DFT results

compound & space group & theory & result \\
\hline
Sr4ZnGa3 & Pmm2 & r²SCAN & average atomic basin volume of strontium from Bader analysis 23.9 Å^3; average atomic basin volume of zinc from Bader analysis 35.9 Å^3; average atomic basin volume of gallium from Bader analysis 39.2 Å^3 \\
Li3CuP3 & C2/m & r²SCAN & V/N 15 A^3/atom \\